compound  symmetry  system  method  remark  formation energy from the elements [eV per atom]
InTeS  Cmcm  -  SevenNet-0 (machine-learned potential)  doubtful: it relaxed to a cell whose proportions differ from the given one's by over 8%  -0.4
Ru3Rh2CoAl6  Immm  -  hybrid DFT (HSE06)  doubtful: it includes the strain energy of another functional's geometry  -1.0
CaAg3In  I4mm  -  r2SCAN+SOC  doubtful: it includes the strain energy of another functional's geometry  -0.2
HfTaNb2Ni4Si8  I4mm  -  hybrid DFT (HSE06)  doubtful  -0.6
Pt2Ni5Ga2  C2/m  -  DFT (PBEsol)  -  -0.3
Ca5Ag  P4/mmm  -  hybrid DFT (HSE06)  doubtful: it includes the strain energy of another functional's geometry  -0.1
BaMg2Ag2Ga2  R-3m  -  r2SCAN+SOC  doubtful: it includes the strain energy of another functional's geometry  -0.3
In2AlGa5B2P10  Cm  -  DFT (PBEsol)  -  -0.2
Ca2BiAs  P4/mmm  -  hybrid DFT (HSE06)  doubtful: it includes the strain energy of another functional's geometry  -0.9
Pt5Ag3  Cmmm  -  DFT (PBEsol)  -  0.0
Ti3Ir2NiGa2Si  Amm2  -  DFT-LDA  -  -0.8
Ti8C4NO3  R-3m  -  SCAN+rVV10  doubtful: it includes the strain energy of another functional's geometry  -1.9
HfZr2S2Se4  Cm  -  optB88-vdW  doubtful: it includes the strain energy of another functional's geometry  -1.6
SrPtAs2  Cmcm  -  DFT (PBEsol)  -  -0.8
CaZn11  I41/amd  -  DFT (PBEsol)  -  -0.2
ordered Ta0.25Nb0.75Pt2  Immm  -  r2SCAN+SOC  doubtful: it includes the strain energy of another functional's geometry  -0.7
Ge5Se3S3  Cm  -  mBEEF  doubtful: it includes the strain energy of another functional's geometry  -0.1
Ba2CdP2  Cmc21  -  GAM  doubtful: it includes the strain energy of another functional's geometry  -0.5
Ca2CuFeO3Se  P4/nmm  -  DFT (r2SCAN)  -  -2.0
CePd2In8  C2/m  -  hybrid DFT (HSE06)  doubtful: it includes the strain energy of another functional's geometry  -0.4
HgAlGaTe2Se2  P1  -  DFT (r2SCAN)  -  -0.6
ScIn5Sb2Te4  P1  -  DFT (PBEsol)  -  -0.3
BaRh2Zn  R3m  -  hybrid DFT (HSE06)  doubtful: it includes the strain energy of another functional's geometry  -0.4
Mg2ZnS2Se  Cmc21  -  vdW-DF2  -  -1.5
Al3GaS4I4  Cm  -  r2SCAN+D3(BJ)  -  -1.1
SnTe2 (tin ditelluride)  R-3m  atomically thin sheet, 1L nanosheet  r2SCAN+D3(BJ)  doubtful: this method may have relaxed the cell to another structure than the given one  -0.1
YTiCu6  Pmm2  -  hybrid DFT (HSE06)  -  -0.1
Ta5Re6Si  Cmmm  -  DFT (PBEsol)  -  -0.3
MoTaAs3  C2/m  -  DFT (r2SCAN)  -  -0.3
ordered Ba0.25Sr0.75Se0.75Te0.25  Immm  -  DFT (r2SCAN)  -  -2.3
ordered Sc0.125In0.125Al0.75N  C2/m  -  hybrid DFT (HSE06)  doubtful: it includes the strain energy of another functional's geometry  -1.2
ordered WS1.5Te0.5  Cm  -  r2SCAN+D3(BJ)-ATM+SOC  doubtful: it includes the strain energy of another functional's geometry  -0.7